Computed values

| compound | space group | system | functional | remark | result |
|---|---|---|---|---|---|
| reaction [Al(N(CH3)2)3]2(g) + Cu(P(CH3)3)Cp(g) → CuAl(s) + AlCp(g) + P(CH3)3(g) + 6 CH3NCH2(g) + 3 H2(g) | - | - | rev-vdW-DF2 | this method missed its lab check, putting depositions too far uphill | reaction energy (electronic) 10.51 eV; thermodynamic driving force as ΔG of reaction at 200 °C, each gas at 1 bar 2.70 eV; thermodynamic driving force as ΔG of reaction at 300 °C, each gas at 1 bar 1.32 eV; thermodynamic driving force as ΔG of reaction at 400 °C, each gas at 1 bar -0.05 eV |
| MgSiO$_3$ with an amorphous structure | - | reaction Mg-O + HF → Mg-F + H-O of one molecule with one Mg-O bond, at a representative 2.35 Å Mg–O bond, with the attacked Mg coordinated by 6 O, and the leaving O by 1 Si and 3 Mg at 79°, 113° and 126° to that bond | PBE0-D3(BJ) on r²SCAN+rVV10 geometries | a learned potential made the glass; the molecule falls apart with no barrier | calculated E$_g$(Γ) of the product cell 6.35 eV |
| pristine MgO(100) | - | Si atom (bonded to 4 Cl, and to O of the surface) of intact adsorbed SiCl4, coverage 0.71 × 10¹⁴ cm⁻² | r²SCAN ΔSCF on r²SCAN+rVV10 geometries | not checked against measurements; a bond of the surface opens | Si 2p3/2 binding energy shift relative to Si bonded to 4 Cl in gas-phase SiCl$_4$ -2.23 eV; Si 2p3/2 CLS in the initial-state approximation, relative to Si bonded to 4 Cl in an isolated SiCl$_4$ molecule -1.05 eV; core-hole screening part of the Si 2p3/2 CLS relative to Si coordinated to 4 Cl in an isolated SiCl$_4$ molecule -1.18 eV |
| clean Si-Co-Si trilayer-terminated CoSi$_2$(111) | - | O atom (bonded to H and C, and to Si of the surface) of intact adsorbed EtOH, coverage 0.91 × 10¹⁴ cm⁻² | PBEsol ΔSCF on r²SCAN+rVV10 geometries | not checked against measurements | core-level O 1s binding-energy shift (relative to O bonded to H and C in gaseous EtOH, after adding the adsorbate-free surface's work function) 0.51 eV |
| the gas-phase dissociative electron attachment e⁻ + LaCl3(OH2) → LaCl2(OH2)⁻ + Cl | - | - | ωB97M-V//ωB97X-D3(BJ) | not checked against measurements | 0 K thermochemical threshold energy 4.60 eV |
| beta-silicon nitride | - | vacancy–carbon complex (V$_\text{N}$–C$_\text{Si}$), defect charge -2, S = 1/2, N position (3 × Si, d$_{avg}$ = 1.74 Å), ~C1 point symmetry | r²SCAN on HSE06 geometries | - | N↑ − N↓ summed over all C atoms 0.70 electrons; N↑ − N↓ summed over all N atoms 0.18 electrons; N↑ − N↓ summed over all Si atoms 0.12 electrons |
| gaseous NiCl2(OMe2)⁺ | - | doublet, cation of: dichloro(dimethyl ether)nickel | ωB97X-D3(BJ) | a ground state's spin is unsure | Hirshfeld spin population on the dimethyl ether ligand 0.08 |
| CH3N(CH3)CHC(CH2)O adsorbed on Cu(111) | - | - | rev-vdW-DF2 | this method missed its lab check | formation energy relative to CH$_4$(g), H$_2$O(g), NH$_3$(g) and H$_2$(g) 5.57 eV |
| gas-phase ion-pair formation e⁻ + SeH(OiPr) → Se(OiPr)⁺ + H⁻ + e⁻ | - | - | CCSD(T)//ωB97X-D3(BJ) | not checked against measurements | 0 K thermochemical threshold energy 10.64 eV |
| amorphous indium-gallium oxide (3:1 In:Ga) | - | In atom (bonded to 5 O; 2.27 Å from the defect) at an O vacancy (charge +2; the missing O was bonded to 3 In and 1 Ga; nearest metals Ga at 1.9 Å, In at 2.3 Å, In at 2.5 Å, In at 2.5 Å and In at 3.4 Å) | r²SCAN | not checked against measurements; a learned potential made the glass; includes a lasting rearrangement of the glass; without the cell's charged background, about 0.2 eV higher per unit of positive charge; with the core hole its sign may differ | initial-state In 1s binding energy relative to the average for indium in the defect-free film 0.08 eV; initial-state indium 1s core-electron binding energy minus that of the same atom without the defect 0.14 eV |
| the gas-phase reaction Mo(N(CH3)2)4 → Mo(N(CH3)2)3 + N(CH3)2 | - | - | CCSD(T)//PBE0-D3(BJ) | not checked against measurements | reaction enthalpy at 298 K 302.1 kJ mol⁻¹ |
| an isolated pair of neutral Ni and Sn atoms | - | lowest electronic state found, relative to the separate atoms | scalar-relativistic MP2 | not checked against measurements; far from CCSD(T), as second order isn't enough | energy relative to the separated atoms at R = 1.5 Å 11.64 eV; energy relative to the separated atoms at R = 1.6 Å 5.191 eV; energy relative to the separated atoms at R = 1.8 Å -1.705 eV; energy relative to the separated atoms at R = 2 Å -4.407 eV |
| Hf | P63/mmc | O migration by the interstitial mechanism | r²SCAN | this method missed its lab check on diffusivities | 3D migration energy barrier E$_m$ without zero-point correction 2.23 eV; 3D migration energy barrier E$_m$ with zero-point correction 2.22 eV |
| fluorinated beta-Ga$_2$O$_3$(010), 11.6 F/nm² | - | reaction Ga(OiPr)* + 2 F* → Ga vacancy + GaF2(OiPr)(g) at a top Ga atom (originally bonded to 3 F and 2 O), 1.37 nm² supercell | ωB97M-V//r²SCAN+rVV10 | not checked against measurements; the surface is metastable, as it has a lower form | energy required for desorption of the etch product 5.57 eV |
| amorphous Al$_2$O$_3$ with 7.2 OH/nm² | - | reaction Mo(CO)6 → Mo(CO)5* + CO at a full inhibitor layer of butylphosphonic acid (bound by BuPO3H2 + OH* → PC4H10O3* + H2O; 5.4 per nm²), at a gas pressure of 10 Pa, in a 1.11 nm² simulation cell | transition-state theory on rev-vdW-DF2//r²SCAN+rVV10 | not checked against measurements; a structure isn't fully relaxed; from a constrained structure, not a true saddle; one patch of a glass that a learned potential made; the reference layer relaxed to a lower form; the slab has a lower form; with estimated vibrations | log10[k(250 °C)/s⁻¹] for the adsorbed precursor state reacting -107.5 |
| Mo⁺ + CO + 2e⁻ product channel in the electron ionization of gas-phase Mo(CO) | - | - | ωB97M-V//ωB97X-D3(BJ) | not checked against measurements | 0 K thermochemical threshold energy 7.19 eV |
| O-site N dopant in low-density a-InGaZnO$_4$ (4.75 g/cc) | - | parent site O, CN = 3: Ga (1.82 Å), In (2.15 Å), In (2.16 Å) | DD-PBE0 | a learned potential made the glass; not checked against measurements, and a related check on crystals missed; a single hole may be bound too weakly; one site in one model | (+/0) thermodynamic transition level below the conduction band edge 2.60 eV; (0/-) thermodynamic transition level below the conduction band edge 1.28 eV; (+/0) thermodynamic transition level above the valence band edge 1.62 eV; (0/-) thermodynamic transition level above the valence band edge 2.94 eV |
| bare TiN(100) | - | reaction [C2H6N]* + Ru(dmbd)(CO)3 → [C2H6N]Ru(dmbd)(CO)2* + CO (Ru(dmbd)(CO)3 = tricarbonyl(2,3-dimethylbutadiene)ruthenium) at a full inhibitor layer of bis(dimethylamino)dimethylsilane (bound by SiMe2(NMe2)2 → SiC4H12N* + C2H6N*; 1.1 per nm²), 1.78 nm² cell | rev-vdW-DF2//r²SCAN+rVV10 | not checked against measurements | ΔE$_r$ for non-interacting reactants going to non-interacting products 0.88 eV |
| reaction MnOF⁺(g) → MnF(g) + O⁺(g) | - | - | ωB97M-V//ωB97X-D3(BJ) | not checked against measurements; unsure, as CCSD(T) disagrees; spin-contaminated | dissociation energy D_0 7.43 eV |
| protolytic elimination of HCl from HfCl$_4$ + HCOOH to form Hf(HCOO)Cl$_3$ in the gas phase | - | - | transition-state theory with Eckart tunneling on PW6B95-D3(BJ)//ωB97X-D3(BJ) | the same calculation in ωB97M-V missed its lab check on rates | log10 rate constant (cm3 molecule-1 s-1, 100 °C, high-P limit) -15.5; log10 rate constant (cm3 molecule-1 s-1, 200 °C, high-P limit) -15.1; log10 rate constant (cm3 molecule-1 s-1, 300 °C, high-P limit) -14.8; log10 rate constant (cm3 molecule-1 s-1, 400 °C, high-P limit) -14.6 |
| interstitial O at the coincidence interface of Si-terminated CoSi2(111) with bcc Ta(110) | - | solute coverage 1 atom per 1.22 nm², 5:8 coincidence cell, 24.7° rotation, Ta strained 0.5% and -1.5% | PBEsol | not checked against measurements; an idealized interface, with no sites tried inside the Ta | segregation energy at the most stable site, relative to an interstitial site in bulk CoSi$_2$ (negative = favourable) -2.86 eV |
| polar orthorhombic (Pca21) Hf0.5Zr0.5O2 with Mg on 3.12% of the cation sites and compensating vacancies on 1.56% of the O sites | - | (111) film at -3% biaxial strain, one quasi-random Zr16Hf15MgO63 cell, uniform polarization reversal through the tetragonal structure | LDA | not checked against measurements; the tetragonal structure is no minimum here, so the path may pass by others | energy barrier for polarization reversal 26.1 meV per formula unit; energy difference between the reversed and initial states at fixed dopant positions 14.1 meV per formula unit; P$_{sp}$ (half the switching charge along c) 54.5 μC/cm2 |
| N at the Rh(111)/N-terminated TiN(111) coincidence interface | - | interfacial solute density of one atom per 1.00 nm², 16:13 surface cells in coincidence at 13.9°, TiN side strained by -0.4% and -0.4% | PBEsol | the same calculation in r2SCAN missed its lab check; an idealized interface, with no sites tried inside the TiN | Rice-Wang change in cleavage work per impurity atom (negative when embrittling), impurity left on the TiN side of the cleaved interface -1.10 eV |
| Si$_{28}$B$_6$P$_4$O$_{75}$ model of BPSG with three B and two P for every 14 Si | - | one H2O molecule, most stable site in a single supercell, center 1.99 Å from the nearest unperturbed host atom, shortest guest–host distance d(H–O) = 1.54 Å, static | r²SCAN+rVV10 | the glass is a bond-switching model | net AIM charge on the molecule -0.01 e; longest intramolecular bond length 1.022 angstrom; displacement of the most displaced atom of the amorphous host 0.38 angstrom; host strain energy 1.32 eV |
| amorphous HfO$_2$ with 6.7 OH/nm² | - | reaction O-H* + HfCp(NMe2)3 → O-Hf(C5H5)(NMe2)2* + HNMe2 (HfCp(NMe2)3 = (cyclopentadienyl)tris(dimethylamido)hafnium) at a full inhibitor layer of butylphosphonic acid (bound by BuPO3H2 + OH* → PC4H10O3* + H2O; 3.3 per nm²), at a gas pressure of 10 Pa, in a 1.19 nm² simulation cell | transition-state theory on HSE06-D3(BJ)//r²SCAN+rVV10 | not checked against measurements; from a constrained structure, not a true saddle; one patch of a glass that a learned potential made; the final products' energy is unknown; with estimated vibrations | log10 of the net rate per site in s⁻¹ at 150 °C, ignoring competing reactions -55.6; log10 of the net rate per site in s⁻¹ at 250 °C, ignoring competing reactions -46.4; log10 of the net rate per site in s⁻¹ at 350 °C, ignoring competing reactions -40.1 |
| aqueous-phase Si–N bond breaking by NH$_3$ in silicon nitride modeled by the Si(OH)$_3$-NHSiH$_3$ cluster | - | 3 added explicit waters, c(etchant) = 1 mol/L, along the associative path | PBE0-D3(BJ)/SMD//B3LYP-D4 | this method missed its lab check | Gibbs free energy of the reactant complex relative to the separated reactants at 25 °C 6.9 kJ mol⁻¹; first transition-state free energy with respect to infinitely separated reactants (silicon–oxygen bond formation and hydrogen transfer, 25 °C) 58.6 kJ mol⁻¹; Gibbs free energy of the first intermediate (adduct) relative to the separated reactants at 25 °C 53.3 kJ mol⁻¹; ΔG of TS2 vs. separated reactants (H transfer, 25 °C) 58.6 kJ mol⁻¹; G$_{rel}$ of intermediate 2 (adduct, 25 °C, reference: reactants at infinite separation) 33.6 kJ mol⁻¹; Gibbs free energy of TS3 (Si-N bond formation) relative to the separated reactants at 25 °C 89.7 kJ mol⁻¹ |
| aluminum | Fm-3m | - | RPBE on rescaled r²SCAN geometries | not checked against measurements | bulk ballistic conductance per unit area along [111] at 300 K 1.46 ×10¹⁵ S/m² |
| e + CH$_2$=NH → H + HCNH+ + 2e (dissociative ionization, gas phase) | - | parent molecule: methanimine | CCSD(T)//ωB97X-D3(BJ) | - | 0 K thermochemical threshold energy 11.08 eV |
| an O vacancy near the interface of amorphous SiO2 on amorphous InGaZnO4 | - | 0.7 Å into the amorphous InGaZnO4 from interface 2, at a site bonded to 1 In + 1 Si + 1 Zn | r²SCAN | one site in one model; shallow levels aren't counted; a lower structure may be missing | stable charge state q for any E$_F$ in the a-InGaZnO$_4$ gap 2 e |
| gaseous Ir(MeCp)(C4H6) | - | name: (butadiene)(methylcyclopentadienyl)iridium | ωB97X-D3(BJ) | - | Hirshfeld partial charge on iridium 0.15 e; net Hirshfeld charge on the C₅H₄Me ligand 0.00 e; Hirshfeld charge on the butadiene ligand -0.16 e |
| Sc-doped wurtzite AlN with Sc on 27.1% of cation sites | - | (0001) thin film under -1% biaxial strain, one quasirandom Al$_{35}$Sc$_{13}$N$_{48}$ supercell, monodomain state | r²SCAN | not checked against measurements | d$_{33}$,eff of a clamped film along the film normal 6.85 pm/V |
| gas-phase ion-pair formation e⁻ + GaMe2(dmae) → GaMe(dmae)⁺ + CH3⁻ + e⁻ | - | dmae: 2-dimethylaminoethoxo | r²SCAN-D4//ωB97X-D3(BJ) | not checked against measurements | 0 K thermochemical threshold energy 8.35 eV |